Computed values

Crystal, Symmetry, System, Method, Remark, Result
niobium osmium oxide NbOsO4, "Cmmm, no. 65", -1% uniaxial strain parallel to [100], PBEsol, -, density of states within about 0.2 eV of the Fermi energy 0.576 states/eV per atom
indium gallium scandium antimonide InGaScSb3, "I4mm, no. 107", -, rev-vdW-DF2, -, density of states within about 0.2 eV of the Fermi energy 0.480 states/eV per atom
AuBSe2, "P3m1, no. 156", (0001)-plane biaxial strain: -4.5%, WC, -, density of states within about 0.2 eV of the Fermi energy 0.208 states/eV per atom
Ni-Al compound NiAl2, "P-3m1, no. 164", "uniaxial ε_[0001] = -2.4%, ε_⊥ = 0", PBEsol, -, density of states within about 0.2 eV of the Fermi energy 0.401 states/eV per atom; energy relative to the unstrained structure 7.875 meV per atom; applied uniaxial stress (σ > 0 for tension) -7.827 GPa
HfZrNbN3, Imm2, -1% uniaxial strain along [100], LAK, -, density of states within about 0.2 eV of the Fermi energy 0.305 states/eV per atom
Ni3Bi4, C2/m, -, PBE, -, density of states within about 0.2 eV of the Fermi energy 0.494 states/eV per atom
B2 rhodium aluminide, "Pm-3m, no. 221", -, WC, -, density of states within about 0.2 eV of the Fermi energy 0.289 states/eV per atom; ⟨v_F⟩ 5.459 10⁵ m/s
potassium titanium molybdenum oxide K2TiMoO6, "P4/mmm, no. 123", pressure: 15 GPa, SCAN, -, density of states within about 0.2 eV of the Fermi energy 0.088 states/eV per atom
PbSnNSb, P3m1, on the lattice of PbZrNSb, LAK, -, density of states within about 0.2 eV of the Fermi energy 0.317 states/eV per atom; ⟨v_F⟩ 10.34 10⁵ m/s
strontium manganese iron oxide Sr2MnFeO6, "P4/mmm, no. 123", -, WC, -, density of states within about 0.2 eV of the Fermi energy 0.236 states/eV per atom; spin polarization near the Fermi level 22.79 %; largest on-site spin moment 2.737 Bohr magnetons
HfMoS4, -, sheet, PBEsol, -, density of states within about 0.2 eV of the Fermi energy 0.514 states/eV per atom
SeSnTe, "P3m1, no. 156", -0.75% uniaxial strain parallel to [1-100], LDA, -, density of states within about 0.2 eV of the Fermi energy 0.480 states/eV per atom; ⟨v_F⟩ 7.052 10⁵ m/s; energy relative to the unstrained structure 0.243 meV per atom; applied uniaxial stress (σ > 0 for tension) -0.388 GPa
CNNbV, "P4/mmm, no. 123", (001)-plane biaxial strain: +2.4%, revTPSS, -, density of states within about 0.2 eV of the Fermi energy 0.608 states/eV per atom; ⟨v_F⟩ 5.047 10⁵ m/s
Ir4GeSi3, Pm, -, r²SCAN, -, density of states within about 0.2 eV of the Fermi energy 0.465 states/eV per atom
cubic Laves phase Be2Ta, -, pressure: 12 GPa, r2SCAN+SOC, -, density of states within about 0.2 eV of the Fermi energy 0.532 states/eV per atom
Zr3NbN4, Pm-3m, -, PBE, -, density of states within about 0.2 eV of the Fermi energy 0.416 states/eV per atom; Hill-averaged shear modulus G_H 147.9 GPa; Hill Young's modulus E_H 373.5 GPa; single-crystal elastic constant C11 579.2 GPa; single-crystal elastic constant C12 103.9 GPa; single-crystal elastic constant C44 106.6 GPa
Ni-Cu-In compound NiCuIn, "P3m1, no. 156", -, PBEsol, -, density of states within about 0.2 eV of the Fermi energy 0.482 states/eV per atom; ⟨v_F⟩ 5.849 10⁵ m/s
rubidium nitride RbN2, "I4/mmm, no. 139", (100)-plane biaxial strain: -0.75%, LDA, -, density of states within about 0.2 eV of the Fermi energy 0.537 states/eV per atom; ⟨v_F⟩ 4.022 10⁵ m/s; energy relative to the unstrained structure 0.302 meV per atom; mean in-plane stress (negative in compression) -0.475 GPa
Bi2Te3-type indium(III) telluride, -, (0001)-plane biaxial strain: +2.4%, PBE+D2, -, density of states within about 0.2 eV of the Fermi energy 0.291 states/eV per atom
β-cobalt aluminide, -, "(001)-plane biaxial strain: +1%, cell clamped out of plane", LDA, -, density of states within about 0.2 eV of the Fermi energy 0.420 states/eV per atom; ⟨v_F⟩ 3.289 10⁵ m/s; energy relative to the unstrained structure 3.154 meV per atom; mean in-plane stress (negative in compression) 4.592 GPa
LiSr4Mg, I422, -1.5% biaxial strain in the (100) plane, PBEsol, -, density of states within about 0.2 eV of the Fermi energy 1.109 states/eV per atom; energy relative to the unstrained structure 0.758 meV per atom; mean in-plane stress (negative in compression) -0.215 GPa
ordered Pd2Ge0.5Si0.5, "P-6m2, no. 187", pressure: 1.5 GPa, PBE, -, density of states within about 0.2 eV of the Fermi energy 0.504 states/eV per atom
HfTiN2, P-6m2, -3% biaxial strain in the (11-20) plane, LDA, -, density of states within about 0.2 eV of the Fermi energy 0.225 states/eV per atom
yttrium (Y), "Fm-3m, no. 225", pressure: 6 GPa, PBEsol, -, density of states within about 0.2 eV of the Fermi energy 1.255 states/eV per atom; enthalpy relative to hcp -0.460 meV per atom
CSiTaTi, "R3m, no. 160", -, revPBE, -, density of states within about 0.2 eV of the Fermi energy 0.585 states/eV per atom; ⟨v_F⟩ 4.377 10⁵ m/s
rubidium copper aluminum nitride RbCuAlN2, "P-4m2, no. 115", -, PW91, "doubtful: the run may have ended in a false, metastable or unconverged electronic or spin state", density of states within about 0.2 eV of the Fermi energy 0.694 states/eV per atom; largest on-site spin moment 0.000 Bohr magnetons
AlCN4Ti4, "R3m, no. 160", -, SCAN, -, density of states within about 0.2 eV of the Fermi energy 0.305 states/eV per atom
ordered W0.25Mo0.75N, "P-3m1, no. 164", -1% uniaxial strain parallel to [1-100], LDA, -, density of states within about 0.2 eV of the Fermi energy 0.432 states/eV per atom; energy relative to the unstrained structure 1.695 meV per atom; applied uniaxial stress (σ > 0 for tension) -5.295 GPa
hafnium rhodium germanide HfRhGe, "P-62m, no. 189", -, PBEsol, -, density of states within about 0.2 eV of the Fermi energy 0.662 states/eV per atom
Ge3C, P-4m2, -, GFN1-xTB (tight binding), -, density of states within about 0.2 eV of the Fermi energy 0.065 states/eV per atom
Ta-Co-Ag compound TaCo2Ag, "Fm-3m, no. 225", -, PBE, doubtful, density of states within about 0.2 eV of the Fermi energy 0.402 states/eV per atom
ordered Nb0.5Ta0.5C, "P4/mmm, no. 123", -, LAK, -, density of states within about 0.2 eV of the Fermi energy 0.327 states/eV per atom; ⟨v_F⟩ 8.927 10⁵ m/s